DFT results

Compound, Symmetry, System, Functional, Defect formation enthalpy ΔHf [eV]
AlNi12Pt3, "P4/mmm, no. 123", "neutral vacant Ni site, Ni-rich conditions", r²SCAN, 1.26
La3Ir3O11, Pn-3, "neutral O vacancy, O-rich", r²SCAN, 2.79